* PdAuAg, (100) film, about 9 Å thick (on the ordered crystal's own axes), with Cd for the outermost Ag: DFT (PBEsol) mean distance to the nearest neighbour 2.778 Å, height between the outermost atoms 7.408 Å, distance from a replaced site to the nearest atom of the rest of the film 2.782 Å
* TaPt (Cmcm), (0 1 0) surface plane, 10.4 Å film: EAM (force field) surface energy 2.5 J/m²